Simulation summary

Crystal & Space group & System & Theory & Result \\
\hline
ordered Cd₀.₅Hg₀.₂₅Zn₀.₂₅Se & Cm & (001) in-plane biaxial strain of +1.6%, no out-of-plane cell relaxation & r2SCAN & energy difference ΔE with respect to the unstrained lattice 5.023 meV atom⁻¹; mean in-plane stress (negative in compression) 1.777 GPa \\
TiGeO4 & I-4m2 & +1% biaxial strain in the (001) plane & PBEsol & energy difference ΔE with respect to the unstrained lattice 1.797 meV atom⁻¹; mean in-plane stress (negative in compression) 2.818 GPa \\
ordered Mg₀.₅Cd₀.₅O & R3̄m & +1.6% biaxial strain parallel to (0001) & r2SCAN & energy difference ΔE with respect to the unstrained lattice 4.786 meV atom⁻¹; mean in-plane stress (negative in compression) 4.400 GPa \\
AlB2PAs2 & Imm2 & +1.2% uniaxial strain along [010] & PET-OMat-S (machine-learned potential) & energy difference ΔE with respect to the unstrained lattice 1.419 meV atom⁻¹; uniaxial tensile stress (negative in compression) 2.387 GPa \\
MgZnO2 & P4/nmm & +1.5% uniaxial strain along [100] & rMS-RPBEl & energy difference ΔE with respect to the unstrained lattice 1.695 meV atom⁻¹; uniaxial tensile stress (negative in compression) 3.666 GPa \\
LaCu₂InO₄ & P3̄m1 & -1.5% biaxial strain parallel to (0001) & SevenNet-0 (machine-learned potential) & energy difference ΔE with respect to the unstrained lattice 3.227 meV atom⁻¹; mean in-plane stress (negative in compression) -2.125 GPa \\
Ga₂Se₃ & I4₁md & (001) in-plane biaxial strain of +2.4%, no out-of-plane cell relaxation & r2SCAN & energy difference ΔE with respect to the unstrained lattice 7.939 meV atom⁻¹; mean in-plane stress (negative in compression) 1.786 GPa \\
In₂PbBr₂I₂ & C2/m & +2.4% biaxial strain parallel to (100) & PBEsol & energy difference ΔE with respect to the unstrained lattice 3.508 meV atom⁻¹; mean in-plane stress (negative in compression) 0.613 GPa \\